Computed values

compound & space group & functional & calculated band gap [eV] \\
\hline
cubic AlIrMgRh & F4̄3m & WC & 0.00 \\